Computed values

Task: estimate the LDA result for a (101)-oriented Al2Cu4Y surface in #139 (4.0 Å film).
Answer: near-Fermi-level density of states (DOS, window half-width ≈ 0.2 eV) 0.626 states/eV per atom

Q: What does DD-r²SCANH give for a neutral Y vacancy (site 3 of 3) in Y2Se3 in C2/m (30-atom cell) (remark: doubtful)?
A: The calculated largest energy gap near the Fermi level is 1.325 eV.